Formula, Symmetry, System, Theory, Remark, RPBE adsorption energy of O [eV], RPBE E_ad(CO) [eV], DFT-RPBE adsorption energy of atomic oxygen minus that of CO [eV]
Rh2Mn2Sb, #129, (001) slab, RPBE, relaxed again to a volume 11% larger than its try's, 0.72, -0.80, 1.52
Pd4InAl, Pmn21, (120) surface, RPBE, -, 0.31, -1.16, 1.47
Bi2Co3S2, #199, (110) slab, RPBE, relaxed again to a volume 11% larger than its try's, 0.46, -1.99, 2.44
Ga3In8Pd2Ni26MgN8, #6, (001) slab, RPBE, -, 0.87, -0.92, 1.79